Simulation summary

## ScTaGaAl (#25)
DFT (PBEsol) results
transverse wave speed cT in a polycrystalline solid: 2.908 km s⁻¹
Debye temperature ΘD from the average sound velocity: 373.9 K